We ran SevenNet-l3i5 (machine-learned potential) on AlPb2BiO6 (Fm-3m) and found that its lowest optical phonon at the zone centre (negative if imaginary) is -171.9 cm⁻¹. When a sheet of BiTeI (bismuth telluride iodide) (in-plane ε_xx = ε_yy = +1.5%) is calculated with PBE, the lowest optical phonon at the zone centre (negative if imaginary) is 58.30 cm⁻¹. We ran PBE on YSc2N3 (P-3m1) (-1.6% biaxial strain in the (0001) plane) and found that its lowest optical phonon at the zone centre (negative if imaginary) is 148.2 cm⁻¹. When Li1 Na1 Se6 Ta2 (R3) is calculated with PBE, the lowest optical phonon at the zone centre (negative if imaginary) is 40.67 cm⁻¹.